Q: What does HSE06@PBE give for rhombohedral Cd5 S6 Zn1 [R3, no. 146]?
A: The theoretical band gap is 2.25 eV.